Simulation summary

r2SCAN+rVV10 gives a free-standing (011) film of 8 cation layers cut from monoclinic (P21/c) HfO2 (with 4 H2O taken up on each face per 37 Å² cell) (remark: not checked against measurements) a mean interplanar spacing of cation planes 1 and 2 over both film surfaces, indexed from each surface inwards of 1.568 angstrom, a mean interplanar spacing of cation planes 2 and 3 over both film surfaces, indexed from each surface inwards of 2.121 angstrom, a mean interplanar spacing of cation planes 3 and 4 over both film surfaces, indexed from each surface inwards of 1.551 angstrom and a mean interplanar spacing of cation planes 4 and 5 over both film surfaces, indexed from each surface inwards of 2.133 angstrom. r2SCAN+rVV10 predicts that a freestanding ZrO2 membrane with (111) faces and 8 cation layers, derived from the cubic Fm-3m polymorph (bare, held to its symmetry) (remark: not checked against measurements; keeps its phase only while its symmetry is held) has a mean interplanar spacing of cation planes 1 and 2 over both film surfaces, indexed from each surface inwards of 2.884 angstrom, a mean interplanar spacing of cation planes 2 and 3 over both film surfaces, indexed from each surface inwards of 2.942 angstrom, a mean interplanar spacing of cation planes 3 and 4 over both film surfaces, indexed from each surface inwards of 2.931 angstrom and a mean interplanar spacing of cation planes 4 and 5 over both film surfaces, indexed from each surface inwards of 2.935 angstrom.